We ran r2SCAN+D3(BJ)-ATM on hexagonal Zn6ScMg2 [P6/mmm] and found that its calculated E_gap is 0.0 eV.
When orthorhombic CuRu [Pmma] is calculated with HSE06, the calculated E_gap is 0.0 eV.
We ran LC-ωPBE on triclinic W2HgZn3O8 [P1] and found that its calculated E_gap is 6.4 eV.
When rhombohedral W5Nb2 [R-3m] (+0.5% biaxial strain in the (0001) plane) is calculated with r2SCAN+SOC, the calculated E_gap is 0.0 eV.